DFT results

r2SCAN meta-GGA run on CsSrBiBr6 (P312, no. 149) finished: bulk modulus = 9 GPa
HSE06 hybrid DFT run on CaRh3O4 (Pm-3n, no. 223), substitutional nitrogen impurity at the oxygen site, 1 in 16 finished: substitution energy = 2.26 eV
MACE-MPA-0+D3(BJ) (machine-learned potential) run on Cd2Zn2S3Se (Fmm2), Cl substituting for S (site 2 of 2), 1 in 12 finished: substitution energy = 0.10 eV
PET-OMat-S (machine-learned potential) run on GaAl5P6 (P-4m2, no. 115), substitutional boron impurity at the aluminum site (site 3 of 3), 1 in 20 finished: substitution energy = 1.70 eV
PBEsol+SOC run on NdRh2P2 (100) surface (P4/nmm, no. 129), 4.1 Å film (remark: doubtful: the cells may be in different spin or electronic states, so their differences needn't come from the stated change) finished: density of states within about 0.2 eV of the Fermi level = 1.897 states/eV per atom, largest orbital moment on one atom, in size = 2.066 μB
HSE06 hybrid DFT run on HgS (001) surface (Pmmn, no. 59), 12.4 Å film finished: ionization energy = 5.66 eV; vs observed: HgS (phase not stated): ionisation energy 5.9 eV (photoelectric threshold)
HSE06 hybrid DFT run on L12 ScRh3 (111) surface, 6.7 Å film finished: work function = 4.24 eV
PET-OMat-S (machine-learned potential) run on Hf4NiGe4 (C2/m, no. 12) (remark: without LO-TO splitting) finished: highest zone-center phonon = 281 cm⁻¹
MS-PBEl run on Pd6AuSn12 (R-3, no. 148), neutral gold-on-tin antisite (4-fold site), 38-atom cell, from the pure elements (remark: doubtful: it includes the strain energy of another functional's geometry) finished: formation energy = 0.52 eV
r2SCAN meta-GGA run on Mg2Nb16C9 (C2/m), close pair finished: shortest distance between the two Mg atoms = 3.033 Å
HSE12s run on Ti4AuN3 (P63/mmc), B substituting for N (site 2 of 2), 5.56% B finished: density of states within about 0.4 eV of the Fermi level = 0.314 states/eV per atom
GGA-PBEsol run on Pb3Cd4S5Se2 (P1, no. 1), substitutional aluminum impurity at the lead site (site 3 of 3), 1 in 6 (remark: doubtful: a label or description may not fit the structure that was computed) finished: mean distance from the doped site to its 6 nearest neighbours = 2.738 Å
SCAN0 run on ordered Ba0.5Sr0.25Ca0.25Se0.75S0.25 (P1, no. 1) finished: calculated band gap = 3.76 eV
PET-OMat-S (machine-learned potential) run on YGaAl2 (P4/mmm, no. 123), neutral native yttrium interstitial, 32-atom cell, from the pure elements finished: formation energy = 0.78 eV
r2SCAN meta-GGA run on Y5Si3 (Fmmm, no. 69), substitutional aluminum impurity at the silicon site (10-fold site), 1 in 12 finished: density of states within about 0.4 eV of the Fermi level = 0.960 states/eV per atom
GGA-PBEsol run on alpha-TeVO4 (001) surface, 18.1 Å film finished: largest spin moment on one atom = 0.995 μB